## orthorhombic Y3Sn2Ge2 [Cmcm]
LDA results
remark: doubtful: it includes the strain energy of another functional's geometry
enthalpy of mixing ΔH_mix from the Cmcm end members Y3Ge4 and Y3Sn4: -2.368 meV atom⁻¹